We ran DFT-PBEsol on RuFe2Pd in P4/mmm (remark: not the ground state) and found that its D(E) averaged from about 0.2 eV below to about 0.2 eV above E_F is 1.585 states/eV per atom, its spin polarisation near the Fermi level is -26.47 % and its largest on-site spin moment is 2.789 μ_B.
When Bi2Hg3 in P-3m1 (with the lattice vectors of Au3Bi2) is calculated with DFT-PBE, the D(E) averaged from about 0.2 eV below to about 0.2 eV above E_F is 0.405 states/eV per atom.
We ran PW91 on antiperovskite InSc3B and found that its D(E) averaged from about 0.2 eV below to about 0.2 eV above E_F is 0.942 states/eV per atom.
When delta-YH2 in Fm-3m is calculated with DFT-PBEsol, the D(E) averaged from about 0.2 eV below to about 0.2 eV above E_F is 0.227 states/eV per atom and the average v_F is 6.316 10⁵ m/s.
We ran DFT (LDA) on PdCdO2 in P4/mmm and found that its D(E) averaged from about 0.2 eV below to about 0.2 eV above E_F is 0.419 states/eV per atom and its average v_F is 3.753 10⁵ m/s.
We ran DFT-PBEsol on Nb2Mo3 in C2/m (+2% uniaxial strain along [100]) and found that its D(E) averaged from about 0.2 eV below to about 0.2 eV above E_F is 0.555 states/eV per atom, its E(ε) − E(0) is 3.804 meV atom⁻¹ and its uniaxial stress σ (positive in tension) is 3.640 GPa.
We ran DFT-PBE on IrRu4 in Cm (-3% [010] uniaxial strain) and found that its D(E) averaged from about 0.2 eV below to about 0.2 eV above E_F is 0.790 states/eV per atom.
We ran DFT-PBE on Ni6PtFe in Pmm2 ((001)-plane biaxial strain: -1%) and found that its D(E) averaged from about 0.2 eV below to about 0.2 eV above E_F is 1.284 states/eV per atom, its spin polarisation near the Fermi level is -71.92 %, its largest on-site spin moment is 2.921 μ_B, its E(ε) − E(0) is 2.311 meV atom⁻¹ and its average in-plane normal stress (+ tensile, − compressive) is -3.237 GPa.
We ran DFT (LDA) on Si2CGe in Pmn2_1 ((001)-plane biaxial strain: -2.25%) and found that its D(E) averaged from about 0.2 eV below to about 0.2 eV above E_F is 0.137 states/eV per atom.
When In3Ag3Ni4 in P2/m is calculated with DFT-PBE, the D(E) averaged from about 0.2 eV below to about 0.2 eV above E_F is 0.598 states/eV per atom.
We ran DFT-PBEsol on Bi in Pm-3m (P = 10 GPa) (remark: doubtful) and found that its D(E) averaged from about 0.2 eV below to about 0.2 eV above E_F is 0.476 states/eV per atom.
We ran DFT (LDA) on GeSi2C2Sn in Imm2 ((010)-plane biaxial strain: +1.5%) and found that its D(E) averaged from about 0.2 eV below to about 0.2 eV above E_F is 0.254 states/eV per atom and its average in-plane normal stress (+ tensile, − compressive) is 3.863 GPa.
When MoW in R3 ((10-10)-plane biaxial strain: -3.6%) is calculated with DFT-r2SCAN, the D(E) averaged from about 0.2 eV below to about 0.2 eV above E_F is 0.469 states/eV per atom, the E(ε) − E(0) is 60.30 meV atom⁻¹ and the average in-plane normal stress (+ tensile, − compressive) is -16.66 GPa.
When Ga2RuLi in Fm-3m is calculated with RPBE, the D(E) averaged from about 0.2 eV below to about 0.2 eV above E_F is 0.426 states/eV per atom and the average v_F is 6.989 10⁵ m/s.
We ran BLYP on TiCaO2Te in P3m1 (strained +6.75% in shear between [0001] and [1-100]) and found that its D(E) averaged from about 0.2 eV below to about 0.2 eV above E_F is 0.220 states/eV per atom.
We ran DFT-PBEsol on AlCoIrTi in P4mm and found that its D(E) averaged from about 0.2 eV below to about 0.2 eV above E_F is 0.590 states/eV per atom, its direction-averaged Drude plasma frequency is 2.951 eV, its Drude ħω_p (ab-plane component) is 3.388 eV, its direction-averaged ρλ is 17.17 10⁻¹⁶ Ω m² and its (ρλ)_ab is 12.99 10⁻¹⁶ Ω m².